(011)-oriented AuP₁₀ surface (P-1), P-terminated, with 3 P beneath by r2SCAN+rVV10 -> cleavage energy 20.0 meV/Å², tensile surface stress averaged over directions 0.1 N/m
(001)-oriented C₄H₆DyFO₆ surface (C2/m), terminated by 2 H, with O and 2 O beneath by r2SCAN+rVV10 (remark: 4f levels left out) -> cleavage energy 41.1 meV/Å², filled surface states above valence top 0.14 eV, tensile surface stress averaged over directions 0.5 N/m
(001)-oriented AgP₁₅ surface (P-1), P-terminated, with 2 P, 2 P, P and P beneath by r2SCAN+rVV10 -> cleavage energy 25.8 meV/Å², tensile surface stress averaged over directions 0.3 N/m
(100)-oriented alpha-stannous sulfide surface, Sn-terminated, with S beneath by r2SCAN+rVV10 -> cleavage energy 33.3 meV/Å², tensile surface stress averaged over directions 0.1 N/m